1. Cu2AgAsTe4 (100) surface (I-4): r2SCAN+rVV10 surface formation energy 0.37 J/m^2
2. ZnV (100) surface (P4/mmm): r2SCAN surface formation energy 2.28 J/m^2
3. tetragonal zircon bismuth vanadate (310) surface (I41/amd): r2SCAN surface formation energy 0.46 J/m^2
4. CsGaS2-mC16 (C2/c), (130) surface: r2SCAN surface formation energy 0.19 J/m^2
5. AuLaO3 (100) surface (Pbcm): r2SCAN surface formation energy 0.82 J/m^2
6. Al5P3Se3 (010) surface (Pmm2): r2SCAN surface formation energy 0.99 J/m^2
7. AlGa2AsTe3 (010) surface (Cm): r2SCAN surface formation energy 0.40 J/m^2
8. A15 OsMo3 (221) surface (Pm-3n): r2SCAN surface formation energy 3.29 J/m^2
9. chromium(II) orthosilicate (131) surface (Fddd): r2SCAN surface formation energy 1.10 J/m^2
10. ScHf2N3 (P-3m1), (10-13) surface: r2SCAN+rVV10 surface formation energy 2.26 J/m^2
11. RhNi3Si4 (111) surface (Pm), spin polarization neglected: r2SCAN surface formation energy 1.91 J/m^2
12. RhCa3C4 (100) surface (C2/m): r2SCAN surface formation energy 0.89 J/m^2
13. Co3VNb2 (10-13) surface (P63/mmc): r2SCAN surface formation energy 2.84 J/m^2
14. Cu4YSi3 (112) surface (P4/mmm): r2SCAN surface formation energy 1.41 J/m^2
15. ZnCu2 (0001) surface (P-3m1): r2SCAN surface formation energy 1.26 J/m^2
16. Bi5LaO9 (100) surface (Cm): r2SCAN+rVV10 (remark: perhaps lowered by a distortion) surface formation energy 0.38 J/m^2